DFT results

formula, case, functional, remark, reaction energy (electronic) [eV], Gibbs free energy change at 200 °C for gaseous reactants and products each at 1 bar [eV], Gibbs free energy change at 300 °C for gaseous reactants and products each at 1 bar [eV], Gibbs free energy change at 400 °C for gaseous reactants and products each at 1 bar [eV]
reaction MoH2Cp2(g) + 10 H2O(g) → Mo(s) + 10 CO(g) + 16 H2(g), -, RPBE//rev-vdW-DF2, "this method missed its lab check, putting depositions too far uphill", 14.07, 1.32, -0.66, -2.67
the reaction Ru(tmm)(CO)3(g) + 11/2 O2(g) → Ru(s) + 7 CO2(g) + 3 H2(g), tmm: trimethylenemethane, rev-vdW-DF2, "this method missed its lab check, putting depositions too far uphill", -23.07, -25.12, -25.48, -25.84
reaction 1/2 [RhCl(CO)2]2(g) + 1/2 H2O(g) → Rh(s) + 1/2 CO2(g) + 3/2 CO(g) + HCl(g), -, optB88-vdW//rev-vdW-DF2, "this method missed its lab check, putting depositions too far uphill", 1.25, -0.18, -0.44, -0.70